At the LAK with a full core hole on r2SCAN geometries level, an O atom (neighbours Ga at 1.86 Å (which has 5 O), Ga at 1.87 Å (5 O), Ga at 1.94 Å (5 O); 2.64 Å from the defect) at an O vacancy (charge 0; the missing O was bonded to 1 In, 1 Ga and 1 Zn; nearest metals In at 2.3 Å, Zn at 2.3 Å, Ga at 2.6 Å, Ga at 2.6 Å and Zn at 3.2 Å) in amorphous InGaZnO_x (In/Ga/Zn molar ratio 1/4/1) (1 eV broadening applied, energy calibrant: measured ZnO peak) (remark: such values missed their lab check; a learned potential made the glass; it may ionize in a larger cell; includes a lasting rearrangement of the glass) shows a leading-edge position of the O K-edge XAS at σ_abs = 0.25 Mb of 532.27 eV, a center of gravity of the O K-edge absorption from 528 to 548 eV of 539.66 eV, an O K-edge XANES peak energy (peak 1 of 3) of 534.0 eV, an energy position of oxygen K-edge XANES peak 2 of 3 of 536.9 eV and an energy position of peak 3 of 3 in the O K-edge absorption spectrum of 542.2 eV.
According to DD-PBE0 on HSE06 geometries, an Au substitutional complexed with a Se substitutional (Au_Si–Se_Si) in diamond cubic Si (charge +2, spin 1/2, about Cs symmetry, nucleus: Si with 4 Si at 2.35 to 2.37 Å, 7.82 Å from the atom with the most spin, mean of 2 alike) has a spin-up minus spin-down electron count in the atom's Voronoi cell of 0.019 electrons.
According to r2SCAN+rVV10, the etch step *Zn + *OH + HF(g) + H2O(g) → *Zn-F + H2O(g) + H2O(g) (HF turning OH into H2O, with H2O as the proton's relay) on hydroxylated wurtzite ZnO(10-10), with 3.0 terminal OH, 3.0 bridging OH and 3.0 H2O per nm² (1.34 nm² surface cell) (remark: not checked against measurements) has a reaction barrier measured from the adsorbed initial state of 0.24 eV, a relative TS energy (separated reactants = 0) of -1.19 eV, a reverse activation barrier with respect to the adsorbed final state of 0.30 eV and an effective barrier (largest energy rise from an earlier to a later state along the pathway, including desorption) of 1.16 eV.
According to PBEsol on r2SCAN geometries, Ag on N's site in V2N (P-31m) (the lowest of the inequivalent sites) (remark: not checked against measurements) has an Ag impurity formation energy, referenced to bulk Ag and N2 of 9.08 eV.
At the r2SCAN level, an O atom (bonded to 1 Ga and 2 Zn; 3.32 Å from the defect) at an O vacancy with one H 3.9 Å away (charge -1; as H on metal; the missing O was bonded to 4 Zn; the metals nearest to the vacant site are Zn at 1.6 Å, Zn at 1.8 Å, Zn at 1.9 Å, Zn at 2.1 Å and Zn at 2.9 Å) in amorphous Ga-Zn mixed oxide with a molar Ga-to-Zn ratio of 1:2 (remark: not checked against measurements; a learned potential made the glass; it may ionize in a larger cell; metals trap two of the electrons, and in HSE06 such forms are almost never as stable as charge +1; without the cell's charged background, about 0.2 eV higher per unit of positive charge; with the core hole its sign may differ) shows an O 1s binding energy shift in the initial-state approximation, relative to the O mean in the pristine film of -0.43 eV and an initial-state O 1s core-level binding energy shift relative to the same atom in the defect-free structure of -0.05 eV.
At the PBEsol ΔSCF on r2SCAN+rVV10 geometries level, an F atom (bonded to 3 Co of the surface; one of 3 alike) of reacted ClF3 (split into Cl (on Co) and 3 × F (on Co)) on pristine Co(0001) (adsorption density 1.19 nm⁻²) (remark: not checked against measurements; other products may be lower) shows a ΔEB(F 1s) + Φ(adsorbate-free surface), relative to the average over 3 F bonded to Cl in gaseous ClF3 of -4.23 eV.
At the optB88-vdW//rev-vdW-DF2 level, the reaction CH2CCH* → CHCCH* + H* on Al/Ru-terminated RuAl(110) (remark: not checked against measurements) shows a reaction energy for separately adsorbed reactants and products of 0.26 eV.
At the HSE06 level, a F substitutional on O complexed with an In substitutional on Hf (F_O–In_Hf) in baddeleyite-type HfO2 (energetically preferred configuration in each charge state) (remark: not checked against measurements) shows a lowest eigenvalue of the elastic dipole tensor in charge state 0 (positive for lattice expansion) of 1.8 eV, a middle principal value of the elastic dipole tensor Pij at q = 0 (positive = expands the crystal) of 4.0 eV and a largest principal value of the elastic dipole tensor in charge state 0 (positive for lattice expansion) of 6.4 eV.
According to r2SCAN on HSE06 geometries, a S substitutional on P complexed with a Ga vacancy (S_P–V_Ga) in zinc blende GaP (charge 0, spin 1, about C3v symmetry, nucleus: P with 4 Ga at 2.36 to 2.38 Å, 3.93 Å from the atom with the most spin, mean of 6 alike) has a spin-up minus spin-down electron count in the atom's Voronoi cell of 0.042 electrons.
According to HSE06 + a hydrogenic model with r2SCAN's band mass, a Li interstitial defect (Li_i) in wurtzite InN (P6_3mc) (remark: an unsure finite-size correction; a lower state may be missing; this method missed its lab check) has a (1+/0) thermodynamic transition level above the valence band edge of 0.68 eV and a (1+/0) thermodynamic transition level below the conduction band edge of 0.00 eV.
According to PBE0-D3(BJ)/SMD//B3LYP-D4, the attack of H3PO4(aq) that breaks the Si–N bond of SiF3-NHSi(OH)3 (a cluster representing silicon nitride) (microsolvated by 3 extra waters, 1 mol/L etchant, associative route, not the most favorable path found) (remark: this method missed its lab check; rough, as a constrained structure stands in for a saddle; the vibrations don't confirm a saddle; ωB97M-V's Si-N barriers are far below those from measured etch rates) has a ΔG‡ at 25 °C (maximum rise in G from the reactants or any prior minimum) of 35.5 kJ mol⁻¹.
At the r2SCAN+rVV10 level, single Cd atom on free-standing ML 1H-WS2 with an in-plane S divacancy, both vacancies in the top face at adjacent sites (adsorption from the upper side, relaxed) (remark: this method missed its lab check) shows a height above the mid-plane of the sheet of 2.45 Å.
According to r2SCAN on r2SCAN+rVV10 geometries, a surface O atom (bonded to 3 Zr, and to Hf of the adsorbate; 1.1 Å below the adsorbate-free surface's top heavy atom; one of 2 alike) beside the adsorbed product of the step O-H* + O-Hf(NMe2)3* → (O)2Hf(NMe2)2* + HNMe2 (earlier: Hf(NMe2)4 binds at O-H and loses NMe2 as HNMe2) on hydroxylated monoclinic ZrO2(-111), with 4.5 bridging OH per nm² (coverage 0.75 per nm²) (remark: the product may have lower forms) has a Bader charge on O in the ground state of -1.36 e, a net Bader charge of the core-ionized oxygen atom, core-hole charge included of -0.84 e and a difference between the highest and lowest initial-state O 1s shifts of like atoms of 0.19 eV.
At the r2SCAN+rVV10//rev-vdW-DF2 level, the reaction Mo(C6H6)2* → Mo(C6H6)* + C6H6* on Si-terminated tetragonal MoSi2(112) precovered with 4.8 CH3 per nm² (1.65 nm² cell) (remark: the same calculation in rev-vdW-DF2 missed its lab check on clean surfaces' barriers; the barrier may be too high, as the path starts above the reactants' lowest state; the layer rearranges into a higher form than its reference, and a lower one may exist; the path may rise further; only an estimate, as no saddle converged) shows an energy barrier for the surface reaction from the adsorbed initial state of 0.93 eV and an ETS − E(gas-phase reactant) of 0.27 eV.
According to r2SCAN, an O atom (of a hydroxyl; neighbours Zn at 2.03 Å (which has 5 O), In at 2.27 Å (6 O), In at 2.36 Å (5 O); H at 0.984 Å; 0.98 Å from the defect) at interstitial H (charge +1; as a hydroxyl; nearest metals Zn at 2.5 Å, Zn at 2.6 Å, Zn at 2.6 Å, In at 2.6 Å and In at 2.8 Å) in amorphous In-Zn mixed oxide with a molar In-to-Zn ratio of 1:1 (remark: such values missed their lab check; a learned potential made the glass) has a NQCC C_Q for ¹⁷O of -5.04 MHz and an electric field gradient asymmetry parameter of 0.38.
According to r2SCAN on HSE06 geometries, an Al substitutional on La complexed with an Al substitutional on La (Al_La–Al_La) in hexagonal La2O3 (P-3m1) (charge +1, spin 1/2, about C1 symmetry, nucleus: La with 7 O at 2.35 to 2.81 Å, 2.81 Å from the atom with the most spin, mean of 2 alike) has a spin-up minus spin-down electron count in the atom's Voronoi cell of -0.005 electrons.